We ran TASK on r2SCAN geometries on MgZnO2 (Pmc21) with Ce on 6.25% of the Zn sites (1.3×10²¹ cm⁻³) (ordered alloy, periodic array of neutral dopants, at the undoped r2SCAN lattice, no spin-orbit coupling) (remark: not checked against measurements) and found that its mean energy of the second-lowest majority-spin Ce f level in the conduction band (above the valence band edge) is 4.81 eV, its bottom of the second-lowest majority-spin Ce f level in the conduction band (above the valence band edge) is 4.62 eV, its top of the second-lowest majority-spin Ce f level in the conduction band (above the valence band edge) is 4.84 eV, its filling of the second-lowest majority-spin Ce f level in the conduction band is 3.0 % and its share on Ce of the second-lowest majority-spin Ce f level in the conduction band is 76 %.